Calculated properties

DFT (PBEsol) gives tetragonal Sc₃S₄ (space group I4/mmm) (under biaxial strain of +0.8% in the (100) plane) a D(E) averaged from about 0.2 eV below to about 0.2 eV above EF of 0.267 states/eV per atom, an elastic strain energy of 1.740 meV per atom and a mean in-plane stress (negative in compression) of 1.772 GPa.

OFR2 gives TaCrC (space group P3m1) (-0.75% biaxial strain in the (11-20) plane) a D(E) averaged from about 0.2 eV below to about 0.2 eV above EF of 0.440 states/eV per atom and a Fermi-surface average of vF of 3.839 10⁵ m/s.

HSE06 hybrid DFT gives tetragonal CaZrIr₂ (space group P4/mmm) (remark: doubtful) a D(E) averaged from about 0.2 eV below to about 0.2 eV above EF of 0.328 states/eV per atom and a Fermi-surface average of vF of 5.717 10⁵ m/s.

DFT-LDA predicts that VCo3Si4 (space group R3) has a D(E) averaged from about 0.2 eV below to about 0.2 eV above EF of 0.893 states/eV per atom.

DFT (PBEsol) gives rhombohedral VW₄ (space group R3̄m) a D(E) averaged from about 0.2 eV below to about 0.2 eV above EF of 0.422 states/eV per atom, an isotropic shear modulus μ (Hill approximation) of 137.0 GPa, a VRH Young's modulus of 356.6 GPa, an elastic modulus C11 of 479.4 GPa, an elastic modulus C12 of 205.4 GPa and an elastic modulus C13 of 215.6 GPa.

DFT (PBEsol) predicts that tetragonal CoPdCu₂N (space group P4/mmm) (under biaxial strain of -4.5% in the (001) plane) has a D(E) averaged from about 0.2 eV below to about 0.2 eV above EF of 0.680 states/eV per atom, a spin polarisation near the Fermi level of -63.66 %, a maximum atom-resolved spin moment of 1.297 μ_B and a mean in-plane stress (negative in compression) of -18.88 GPa.

AM05 gives orthorhombic Sn₂GePb₅ (space group Cmm2) a D(E) averaged from about 0.2 eV below to about 0.2 eV above EF of 0.225 states/eV per atom.

DFT (PBEsol) predicts that hexagonal HfN (space group P6₃/mmc) has a D(E) averaged from about 0.2 eV below to about 0.2 eV above EF of 0.256 states/eV per atom, a Fermi-surface average of vF of 5.354 10⁵ m/s, an isotropic shear modulus μ (Hill approximation) of 176.7 GPa, a VRH Young's modulus of 439.6 GPa, an elastic modulus C11 of 557.1 GPa and an elastic modulus C12 of 157.0 GPa. When HfN (Fm-3m) is measured, the Young's modulus is 420 GPa (ceramic, 298 K, stoichiometric, porosity unknown). When HfN (cubic, Fm-3m) is measured, the shear modulus is 202 GPa.

DFT (PBEsol) gives hexagonal TlCoCl₃ (space group P6₃/mmc) a D(E) averaged from about 0.2 eV below to about 0.2 eV above EF of 0.858 states/eV per atom, a spin polarisation near the Fermi level of -87.78 % and a maximum atom-resolved spin moment of 2.431 μ_B.

DFT-LDA gives Sn2Cd3SeTe4 (space group R-3m) (remark: doubtful) a D(E) averaged from about 0.2 eV below to about 0.2 eV above EF of 0.254 states/eV per atom.

WC gives WPtRu (space group P4/nmm) a D(E) averaged from about 0.2 eV below to about 0.2 eV above EF of 0.616 states/eV per atom.

rVV10 gives trigonal SnPtS₂Te₂ (space group P3m1) a D(E) averaged from about 0.2 eV below to about 0.2 eV above EF of 0.417 states/eV per atom.